Calculated properties

MnAuS2 (R-3m) / DFT-r2SCAN / log moment slope with log volume: 0.55 / hydrostatic bulk modulus: 58.6 GPa
RuRhPt<sub>6</sub> (C2/m, monoclinic) / DFT-r2SCAN / log moment slope with log volume: 7.44 / hydrostatic bulk modulus: 255 GPa
MnHf<sub>2</sub>S<sub>4</sub> (C2/m, monoclinic) / DFT-r2SCAN / log moment slope with log volume: 0.49 / hydrostatic bulk modulus: 75.5 GPa
ZnMn<sub>2</sub>CrO<sub>6</sub> (P1, triclinic) / r2SCAN+U / log moment slope with log volume: 0.34 / hydrostatic bulk modulus: 195 GPa